[PET-MAD-S 1.6 (machine-learned potential)] cubic Cs₂ScAgH₆ (space group Fm3̄m, cubic): ΔHf = -0.18 eV atom⁻¹
[WC] trigonal Sc₃TaSn₂ (space group P3̄m1, trigonal) (remark: doubtful: it includes the strain energy of another functional's geometry): ΔHf = -0.46 eV atom⁻¹
[PBEsol] tetragonal Na₂TlPTe₄ (space group I4̄2m, tetragonal) (remark: doubtful: it relaxed to a cell whose proportions differ from the given one's by over 8%): ΔHf = -0.29 eV atom⁻¹
[r2SCAN] trigonal CaGeSeO₆ (space group P312, trigonal): ΔHf = -1.78 eV atom⁻¹
[rVV10] orthorhombic Sn₂H₆Cl₅SeTa (space group Cmc2₁, orthorhombic): ΔHf = -0.53 eV atom⁻¹
[PET-MAD-S 1.6 (machine-learned potential)] rhombohedral Pb₃CdTe₄ (space group R3̄m, rhombohedral): ΔHf = -0.50 eV atom⁻¹
[revTPSS] tetragonal MoPdNi₂Ge₂ (space group P4mm, tetragonal) (remark: doubtful: it includes the strain energy of another functional's geometry): ΔHf = -0.32 eV atom⁻¹
[r2SCAN] ThCr2Si2-type NpCo₂Si₂ (remark: not the ground state): ΔHf = -0.60 eV atom⁻¹
[HSE06] Zn2InSb2 (space group Fmm2) (remark: doubtful: it includes the strain energy of another functional's geometry): ΔHf = 0.00 eV atom⁻¹
[PBEsol] Mn2Hg3Se2Te3 (space group C2/m): ΔHf = -0.13 eV atom⁻¹
[OFR2] TaRh2 (space group Pnma) (remark: doubtful: it includes the strain energy of another functional's geometry): ΔHf = -0.56 eV atom⁻¹
[SevenNet-l3i5 (machine-learned potential)] SrCuTeO6 (space group P-31c): ΔHf = -1.28 eV atom⁻¹